Simulation summary

## rhombohedral BaV(SO4)2 (space group R-3), T = 300 K
r²SCAN+U results
frequency below which heat is carried in 100 nm grains (50%): 63 cm-1
frequency below which heat is carried in 100 nm grains (90%): 181 cm-1